Calculated properties

According to DFT (PBE), LaVO3 in Pm-3m (at 2 GPa) (remark: doubtful) has a net magnetic moment μ of 0.40 μB/atom.
At the HSE06 hybrid DFT level, W<sub>3</sub>VS<sub>7</sub>Se in P3m1 shows a net magnetic moment μ of 0.08 μB/atom.
At the revPBE level, Mn<sub>2</sub>FeCo in P4/mmm shows a net magnetic moment μ of 1.78 μB/atom.
According to DFT (PBE), VNiSb in F-43m has a net magnetic moment μ of 0.66 μB/atom.
At the r2SCAN meta-GGA level, Fe3CoPt3Ni5 in Pmm2 shows a net magnetic moment μ of 1.38 μB/atom.
According to RPBE, Ni<sub>2</sub>SiO<sub>4</sub> in Fd-3m (ferromagnetic order) has a net magnetic moment μ of 0.57 μB/atom.
According to HSE06 hybrid DFT, FeF2 in P42/mnm (on the lattice of CoF2) has a net magnetic moment μ of 1.33 μB/atom. As measured, FeF2 (amorphous) has a saturation moment per atom of 1.3 μB (film, approximate; saturated at high field, below 21 K, magnetization).
According to PBE+U, CsCrTe<sub>2</sub>O<sub>6</sub> in P6<sub>3</sub>mc has a net magnetic moment μ of 0.30 μB/atom.
At the rSCAN level, CdMn<sub>2</sub>O<sub>3</sub> in C2/m (ferromagnetic order) shows a net magnetic moment μ of 1.67 μB/atom.
At the DFT (PBE) level, Fe<sub>7</sub>Co<sub>6</sub>Ni in P2/m shows a net magnetic moment μ of 2.20 μB/atom.
At the DFT (PBEsol) level, RuCoNi in P21/m (+0.5% biaxial strain in the (100) plane) shows a net magnetic moment μ of 0.49 μB/atom.
According to DFT (PBE), YCrO<sub>3</sub> in R-3c (-1.5% biaxial strain in (0001), no Poisson relaxation) has a net magnetic moment μ of 0.00 μB/atom.